Calculated properties

| Formula | Case | Functional | Mean bond distance of the stretching bonds [Å] | Axial component of the bond's Cartesian interatomic force constant [eV/Å²] |
|---|---|---|---|---|
| clean Ru(0001) | band of the C-C stretch of CH3 bonded to C (one mode per cell) at the reacting site before the step Et* + H* → C2H6 (earlier: C2H6 dissociates at a bond to H), slab model with a cell area of 1.0 nm² | r²SCAN+rVV10 | 1.535 | 15.5 |